Computed values

PdNi [R-3m, rhombohedral] / PBEsol / net moment 0.51 μB/atom